DFT-LDA predicts that InScN2 [P-6m2] (remark: doubtful: it includes the strain energy of another functional's geometry) has a total energy minus that of the P-3m1 configuration in which 50% of pairs are unlike of 35.38 meV per atom.